Computed values

GGA-PBEsol gives a (11-20) slab of Si2CGe in P3m1 (3.4 Å film) a valence band maximum below the vacuum level of 4.9 eV.

HSE06@PBE gives a (11-20) slab of MgSiN2 in R3m (6.2 Å film) a valence band maximum below the vacuum level of 5.8 eV.

rVV10 predicts that a sheet of BiSbTe3 in P21/m (2 layers) has a valence band maximum below the vacuum level of 5.0 eV.

GGA-PBEsol gives a (010) slab of GaAl2P3 in Imm2 (17.4 Å film) a valence band maximum below the vacuum level of 5.5 eV.

r²SCAN gives a (010) slab of BaNCSCl in P21/m (9.3 Å film) a valence band maximum below the vacuum level of 5.9 eV.

rev-vdW-DF2 predicts that a sheet of GeBi2Te4 in R-3m (2 layers) has a valence band maximum below the vacuum level of 5.1 eV.

HSE06@PBE predicts that an atomically thin sheet of MoSSe in Cm (2 layers) (remark: doubtful) has a valence band maximum below the vacuum level of 5.0 eV.

GGA-PBEsol gives a (110) slab of nantokite (CuCl) (16.8 Å film) (remark: doubtful: the cells may differ in a second way, such as a distortion that only some of them made, so their differences needn't come from the stated change) a valence band maximum below the vacuum level of 5.4 eV.